We ran DFT (r2SCAN) on Eu₂O₂Br in P-3m1, no. 164 and found that its V/N is 20.2 Å^3/atom. When Lu2BiO4I in Cmcm is calculated with DFT (PBE), the calculated VBM–CBM gap is 2.05 eV. We ran DFT (PBE) on Ti₃V₂Ir₂Ge in P-4m2, no. 115 and found that its V/N is 14.8 Å^3/atom. We ran DFT (r2SCAN) on BaNi₂Pb in P4mm, no. 99 (remark: the magnetic order is undecided) and found that its net magnetization is 0.31 μB/atom. We ran r²SCAN+U on Tl₃CoO₆ in Cmc2₁, no. 36 and found that its maximum magnetic moment on an individual atom is 2.76 μB, its μ_0M_s is 0.00 T, its abs((N_↑ − N_↓)/(N_↑ + N_↓)) at EF is 0.0 % and its energy change from FM to the most stable non-FM ordering is -16 meV per magnetic atom. We ran PBEsol+DMFT at 600 K on Sr₃Cr₂O₅ in Immm, no. 71 (double counting: following, kelvin: 600) and found that its minimum of the magnetic-ion character at the VBM and at the CBM (DMFT, 0 if gapless or if the gap is set by a wide band) is 63 %. We ran DFT (r2SCAN) on Sr3Mo2O5N2 in I4/mmm and found that its formation energy from the elements is -2.19 eV/atom. We ran LAK on NaZnP in P-62m and found that its net magnetization is 0.00 μB/atom.